Computed values

amorphous SiO2 surface with an OH density of 4.1 nm⁻², (cyclopentadienyl)tris(dimethylamido)hafnium adsorbed on a full inhibitor layer of butylphosphonic acid (bound by BuPO3H2 + OH* → PC4H10O3* + H2O; 3.4 per nm²), 1.45 nm² cell; transition-state theory on HSE06-D3(BJ)//r2SCAN+rVV10 (remark: not checked against measurements; one patch of a glass that a learned potential made; the slab has a lower form; with estimated vibrations); log10 of the rate constant of molecular desorption in s⁻¹ (150 °C) 11.5; log10 of the rate constant of molecular desorption in s⁻¹ (250 °C) 12.9